neighborite (F$_{3}$MgNa)
functional: r²SCAN, with the LDA for the positron
defect-free positron lifetime τ$_{bulk}$: 155 ps

BiCdSbSn [R3m, #160]
functional: r²SCAN+rVV10
shear modulus G: 9 GPa
Young's modulus: 25 GPa

β-NiZn [Pm-3m]
functional: r²SCAN
ΔH$_{f}$: -0.24 eV/atom

Cu2GeTe2Se [Imm2]
functional: r²SCAN+rVV10
bulk modulus: 62 GPa

AgBiF$_{4}$ [P4/mmm, #123]
functional: r²SCAN+rVV10
bulk modulus: 86 GPa

Ca$_{16}$O$_{32}$RhSi$_{7}$ [P1, #1]
functional: r²SCAN
remark: the magnetic order is undecided
maximum magnetic moment on an individual atom: 0.44 μB
μ_0M_s: 0.02 T
energy by which FM order is favored over the best competing order: 0.0 meV per magnetic atom

Bi$_{2}$CaO$_{4}$ [C2/m, #12]
functional: DD-r²SCANH with spin-orbit coupling
lowest direct band-to-band transition energy minus band gap in DD-r2SCANH: 0.21 eV

InN$_{2}$Y$_{3}$ [P6$_{3}$/mmc, #194]
functional: r²SCAN+rVV10
shear modulus G: 72 GPa
Young's modulus: 177 GPa

AcAlPt$_{2}$ [P6$_{3}$/mmc, #194]
functional: r²SCAN
ΔH$_{f}$: -1.18 eV/atom

Al$_{40}$O$_{96}$SbSc$_{23}$ [C222, #21]
functional: HSE
computed band gap E$_{g}$: 3.99 eV

Ta$_{4}$TiW$_{3}$ [Pmmm, #47], (112) surface plane
functional: r²SCAN
WF: 4.80 eV

SbTe$_{2}$Y$_{3}$ [C2/m, #12]
functional: r²SCAN+rVV10
magnetic moment per atom: 0.00 μ_B/atom